Calculated properties

[PBEsol] orthorhombic AgAsSe (Pnma): K0 = 54 GPa
[PBEsol] monoclinic Na2Li2PtO4 (C2/m): K0 = 69 GPa
[PET-MAD-S 1.6 (machine-learned potential)] monoclinic MgHgS2 (Cm): K0 = 49 GPa
[HSE06] cubic HfRuRhGa (F-43m): K0 = 219 GPa
[MACE-MPA-0 (machine-learned potential)] rhombohedral Ag2TlPBr6 (R-3): K0 = 13 GPa
[PBEsol] tetragonal TiNiGa (I4mm): K0 = 157 GPa
[PBEsol] orthorhombic Ba2Sr2ZnCd (Amm2): K0 = 18 GPa
[PBEsol] ZrRuNiZn (F-43m): K0 = 180 GPa
[PBEsol] tetragonal GaBP2 (P-4m2): K0 = 118 GPa
[PET-OMat-S (machine-learned potential)] Co2AlGa2 (P-3m1): K0 = 132 GPa
[PBEsol] triclinic InBi3Sb4O12 (P1): K0 = 25 GPa
[PBEsol] ScV3O6 (R3): K0 = 225 GPa
[MACE-MPA-0 (machine-learned potential)] In2Al2Sb3As (R3m): K0 = 46 GPa
[PET-OMat-S (machine-learned potential)] tetragonal Ni4PdPt3 (I4/mmm): K0 = 203 GPa
[PBEsol] Cd2Hg4SeS5 (Cm): K0 = 58 GPa
[SevenNet-l3i5+D3(BJ) (machine-learned potential)] hexagonal Ca4Nb2O9 (P63/m): K0 = 103 GPa
[PBEsol] monoclinic ScGaSb2S6 (Pm): K0 = 30 GPa
[SevenNet-0 (machine-learned potential)] monoclinic Ba2SrAu3O6 (C2/m): K0 = 49 GPa
[PET-MAD-S 1.6+D3(BJ) (machine-learned potential)] tetragonal Ag2CdZrS4 (I-42m): K0 = 61 GPa
[PET-OMat-S (machine-learned potential)] monoclinic In2Ga2AsSb2P (Pm): K0 = 48 GPa
[PET-MAD-S 1.6 (machine-learned potential)] rhombohedral In5Ga2As3P4 (R3m): K0 = 63 GPa
[PET-MAD-S 1.6 (machine-learned potential)] hexagonal LiBeP (P-6m2): K0 = 61 GPa
[PBEsol] BaGa3Al4 (P4/mmm): K0 = 61 GPa
[SevenNet-0 (machine-learned potential)] cubic Rh3Sn (Pm-3m): K0 = 198 GPa
[PBEsol] monoclinic SnPbGe4S2Te4 (Cm): K0 = 43 GPa
[PET-MAD-S 1.6 (machine-learned potential)] orthorhombic SnPtTe4 (Imma): K0 = 27 GPa
[PBEsol] tetragonal La2PtGa (P4/mmm): K0 = 73 GPa
[PBEsol] rhombohedral Be2Zn5S5Te2 (R3m): K0 = 70 GPa
[PBEsol] orthorhombic Cd2Gd2NiPtGe4 (C222): K0 = 104 GPa
[MACE-MPA-0+D3(BJ) (machine-learned potential)] tetragonal LiGaSe2 (I-42d): K0 = 41 GPa
[PET-OMAD-S (machine-learned potential)] monoclinic MgCdZnO3 (Cm): K0 = 120 GPa
[MACE-MPA-0 (machine-learned potential)] tetragonal Sr2NiZnN (P4/mmm): K0 = 47 GPa